Computed values

According to HSE06, NaInS2 (space group R-3m) has a calculated smallest valence-to-conduction band separation at the same k-point of 3.03 eV.